Computed values

Crystal, Case, Theory, Remark, Result
reaction RhF2(NH2)(g) + e⁻ → RhF(NH2)⁺(g) + F(g) + 2e⁻, -, r2SCAN-D4//ωB97X-D3(BJ), not checked against measurements; a ground state's spin is unsure, thermodynamic threshold (T = 0 K) 12.68 eV
bare (10-10) face of GaN, "Si atom (in C4H12NSi; bonded to 2 C and N, and to N of the surface) of reacted SiMe3(NMe2) (split into C4H12NSi (on Ga and N) and CH3 (on Ga)), θ = 1.01 nm⁻²", r2SCAN on r2SCAN+rVV10 geometries, other products may be lower, "ground-state partial charge on Si from Bader analysis 2.88 e; Bader atomic charge q(Si) in the core-hole final state, hole charge counted 2.24 e; Bader electron gain ΔN of the adsorbate in response to core ionization (overestimates the transferred charge) 0.40"